formula	system	theory	remark	result
the gas-phase reaction MoF4 + H2 → MoHF3 + HF	-	ωB97M-V//PBE0-D3(BJ)	not checked against measurements	reaction enthalpy at 298 K 62.6 kJ/mol; Gibbs energy of reaction at 298 K and 1 bar 56 kJ/mol; Gibbs energy of reaction at 500 K and 1 bar 51 kJ/mol; Gibbs energy of reaction at 700 K and 1 bar 45 kJ/mol
gas-phase reaction Rh(EtCp)(chd) → Rh(chd) + EtCp	chd: 1,3-cyclohexadiene	rev-vdW-DF2//PBE0-D3(BJ)	not checked against measurements; a structure keeps a stray imaginary mode	reaction enthalpy at 298 K 438.8 kJ/mol
gas-phase reaction CH3NCHC(CH2)OH → CH2C(OH)CHN + CH3	-	rev-vdW-DF2//PBE0-D3(BJ)	-	reaction enthalpy at 298 K 339.1 kJ/mol
gas-phase reaction AsH2(tBu) + HF → AsH(tBu)F + H2	-	r2SCAN-D4//PBE0-D3(BJ)	-	reaction enthalpy at 298 K -6.5 kJ/mol
gas-phase protolysis Ti(N(CH3)2)4 + CH3OH → Ti(N(CH3)2)3(CH3O) + HN(CH3)2	-	r2SCAN-D4//ωB97X-D3(BJ)	the same calculation in ωB97M-V missed its lab check on transition metals' reaction enthalpies	reaction enthalpy at 298 K -64.4 kJ/mol
gas-phase reaction Ta(NtBu)(NEtMe)3 + SiH4 → Ta(NtBu)H(NEtMe)2 + SiH3(NEtMe)	-	ωB97M-V//PBE0-D3(BJ)	not checked against measurements	reaction enthalpy at 298 K 47.3 kJ/mol; Gibbs energy of reaction at 298 K and 1 bar 31 kJ/mol; Gibbs energy of reaction at 500 K and 1 bar 18 kJ/mol; Gibbs energy of reaction at 700 K and 1 bar 6 kJ/mol
gas-phase reaction SiH3OCH(CH3)2 → CH3CHCH2 + SiH3OH	-	ωB97M(2)//PBE0-D3(BJ)	not checked against measurements	reaction enthalpy at 298 K 63.6 kJ/mol
the gas-phase reaction CH2CCHC(CH2)OH → CH2CCHC(CH2)O + H	-	RPBE//PBE0-D3(BJ)	not checked against measurements	reaction enthalpy at 298 K 319.4 kJ/mol
gas-phase reaction SiH3Br → SiH2 + HBr	-	ωB97M-V//PBE0-D3(BJ)	not checked against measurements	reaction enthalpy at 298 K 306.2 kJ/mol
gas-phase reaction TeHI → Te + HI	-	ωB97M(2)//PBE0-D3(BJ)	not checked against measurements; spin-orbit coupling is treated only roughly	reaction enthalpy at 298 K 139.7 kJ/mol
gas-phase reaction SiF3(NEt2) → SiF3(NHEt) + C2H4	-	r2SCAN-D4//PBE0-D3(BJ)	not checked against measurements	reaction enthalpy at 298 K 77.4 kJ/mol
gas-phase reaction Se(OiPr)2 → SeH(OiPr) + Me2CO	-	PBE0-D3(BJ)	not checked against measurements	reaction enthalpy at 298 K 8.9 kJ/mol; reaction entropy at 298 K and 1 bar 199 J/(mol K)
metathesis reaction WCl6 + Al(C2H5)3 → W(C2H5)Cl5 + Al(C2H5)2Cl in the gas phase	-	CCSD(T)//ωB97X-D3(BJ)	not checked against measurements	reaction enthalpy at 298 K -90.7 kJ/mol
gas-phase oxidative addition CoCp(CO) + HI → CoHCpI(CO)	-	r2SCAN-D4//ωB97X-D3(BJ)	the same calculation in ωB97M-V missed its lab check on transition metals' reaction enthalpies	reaction enthalpy at 298 K -136.5 kJ/mol
gas-phase reaction Si(CH3)3(OCH3) + C6H5OH → Si(CH3)3(OC6H5) + CH3OH	second reactant: a molecular model of a phenolic hydroxyl; surface modeled: an oxidised carbon mask, or a resist	PBE0-D3(BJ)//ωB97X-D3(BJ)	not checked against measurements	reaction enthalpy at 298 K 0.8 kJ/mol
gas-phase reaction RuOF2 → RuOF + F	-	RPBE//PBE0-D3(BJ)	not checked against measurements; a ground state's spin is unsure	reaction enthalpy at 298 K 428.2 kJ/mol